First-principles data

Compound  Space group  Method  Enthalpy of formation [eV/atom]  experimental value
Ag₂CdS₄Si  P2₁  r2SCAN  -0.6  -
CaN₂Ti  Pmc2₁  PBEsol  -1.4  -
As₄Mg₄Sn  P-43m  r2SCAN+rVV10  -0.4  -
AlB₂BiO₆  P6₃/m  r2SCAN  -2.5  -
O₉Sr₄Ta₂  P2₁/c  r2SCAN  -3.3  -
B₃₂F₃Mg₈Sc₂₄  P3m1  r2SCAN  -0.9  -
Mo13As2  I4/mmm  r2SCAN  0.0  -
SnS2  R-3m  r2SCAN+rVV10  -0.5  SnS2 (hexagonal, P-3m1): formation enthalpy = -153.6 kJ/mol (298.15 K)